First-principles data

formula	space group	method	result
Ge2MoSi2W	Cm	r²SCAN	electronic DOS in a window of about ±0.4 eV centered on the Fermi energy 0.153 states/eV per atom
Ba2O6RuTi	P4/mmm	r²SCAN+rVV10	electronic DOS in a window of about ±0.4 eV centered on the Fermi energy 0.167 states/eV per atom; spin polarisation near the Fermi level -53.63 %; highest spin magnetic moment among all atomic sites 1.389 Bohr magnetons
Cu2Pd2Si2Zr3	Amm2	GGA-PBE	electronic DOS in a window of about ±0.4 eV centered on the Fermi energy 0.466 states/eV per atom
Co7Ge6Zr4	Im-3m	revPBE	electronic DOS in a window of about ±0.4 eV centered on the Fermi energy 0.534 states/eV per atom